A free-standing 2D crystal of gallium selenide GaSe was studied in r2SCAN, where its ionization potential equals 6.12 eV.

A free-standing 2D crystal of 1T-HfS2 (2-layer stack) was studied in HSE06@PBE, where its ionization potential equals 6.87 eV.

A (0001) slab of hexagonal Na3P (P6_3/mmc) (13.2 Å thick film) was studied in r2SCAN, where its ionization potential equals 2.68 eV.

A free-standing 2D crystal of gallium aluminum telluride GaAlTe2 (P3m1) (1L nanosheet) was studied in HSE06@PBE (remark: doubtful), where its ionization potential equals 5.47 eV.